First-principles data

crystal & method & remark & adiabatic electron affinity [eV] \\
\hline
gaseous CHFC & ωB97M-V//ωB97X-D3(BJ) & not checked against measurements & 1.69 \\